DFT results

InAu3Sn3 (R-3), (10-11) surface, 13.1 Å film | DFT-LDA (remark: doubtful: it includes the strain energy of another functional's geometry) | surface energy 0.6 J/m2
tetragonal Rh3 Sc2 Ti1 (P4/mmm, #123), (110) face, 8.8-Å-thick slab | GGA-PBEsol | surface energy 1.8 J/m2
A-type terbium(III) oxide, (0001) face, 5.8-Å-thick slab | PBEsol+U (remark: doubtful: it includes the strain energy of another functional's geometry) | surface energy 2.8 J/m2
hexagonal Al3 Au1 La3 Si2 (P6̄2m, #189), (101̄0) face, 12.5-Å-thick slab | HSE06 hybrid DFT (remark: doubtful: it includes the strain energy of another functional's geometry) | surface energy 0.9 J/m2
YTaGe (P4/nmm), (100) surface, 8.0 Å film | r2SCAN meta-GGA | surface energy 1.9 J/m2
trigonal Co1 Ni2 (P3̄m1, #164), (0001) face, 12.0-Å-thick slab | PBEsol+SOC | surface energy 2.2 J/m2
hexagonal Al6 Co1 Ge2 (P6̄2m, #189), (101̄0) face, 11.5-Å-thick slab | r2SCAN meta-GGA | surface energy 0.8 J/m2
trigonal Ag1 Bi2 Pt1 (P3̄m1, #164), (112̄0) face, 8.9-Å-thick slab | r2SCAN+SOC | surface energy 0.6 J/m2
hexagonal Ca1 Hg2 (P6/mmm, #191), (112̄0) face, 12.2-Å-thick slab | GGA-PBEsol | surface energy 0.9 J/m2
rhombohedral Al4 Cu2 Fe1 (R3̄m, #166), (0001) face, 13.2-Å-thick slab | SevenNet-0 (machine-learned potential) | surface energy 1.0 J/m2
cubic In1 Ti3 (Fm3̄m, #225), (110) face, 6.9-Å-thick slab | HSE06 hybrid DFT (remark: doubtful: it includes the strain energy of another functional's geometry) | surface energy 1.7 J/m2
RuPdGa2 (P4/mmm), (110) surface, 8.6 Å film | mBEEF (remark: doubtful: it includes the strain energy of another functional's geometry) | surface energy 1.3 J/m2
hexagonal thallium cobalt trichloride (P6₃/mmc, #194), (101̄0) face, 17.6-Å-thick slab | GGA-PBEsol | surface energy 0.1 J/m2
tetragonal Mo2 Ti1 (I4/mmm, #139), (110) face, 8.8-Å-thick slab | HSE06 hybrid DFT (remark: doubtful: it includes the strain energy of another functional's geometry) | surface energy 2.7 J/m2
rhombohedral calcium hafnate (R3̄, #148), (0001) face, 10.1-Å-thick slab | GGA-PBEsol | surface energy 0.9 J/m2
RbPdF6 (R-3m), (11-20) surface, 3.9 Å film | GGA-PBEsol | surface energy 0.1 J/m2
tetragonal Ru1 Zn4 (I4/m, #87), (110) face, 13.2-Å-thick slab | r2SCAN meta-GGA | surface energy 1.1 J/m2
Mg2CdZn2Se5 (I-4m2), (100) surface, 4.1 Å film | r2SCAN+D4 | surface energy 0.5 J/m2
orthorhombic As1 In5 P2 Sb2 (Imm2, #44), (100) face, 6.5-Å-thick slab | PET-OMat-S (machine-learned potential) | surface energy 0.4 J/m2
In4GaAs5 (I-4), (100) surface, 14.2 Å film | WC (remark: doubtful: it includes the strain energy of another functional's geometry) | surface energy 0.8 J/m2
rhombohedral La1 P1 S1 Y1 (R3m, #160), (112̄0) face, 10.1-Å-thick slab | DFT-LDA (remark: doubtful: it includes the strain energy of another functional's geometry) | surface energy 1.4 J/m2
rhombohedral Ca1 I1 N1 Sr1 (R3̄m, #166), (112̄0) face, 5.8-Å-thick slab | r2SCAN meta-GGA | surface energy 0.7 J/m2
tetragonal Mn1 Mo1 Sc2 (P4mm, #99), (110) face, 6.4-Å-thick slab | PET-OMat-S (machine-learned potential) | surface energy 1.4 J/m2
Sn2Ge3SeTe4 (R3m), (11-20) surface, 8.5 Å film | rev-vdW-DF2 (remark: doubtful: it includes the strain energy of another functional's geometry) | surface energy 0.4 J/m2